First-principles data

| compound | space group | case | method | unpaired electrons (charge +3) | unpaired electrons (charge +2) | unpaired electrons (charge +1) | unpaired electrons (charge -1) |
|---|---|---|---|---|---|---|---|
| TaVO5 | P21/c | N on O's site, site 4e at 0.2 0.25 0.37 | r²SCAN with HSE06 band edges | 0.00 | 1 | 0.00 | 0.00 |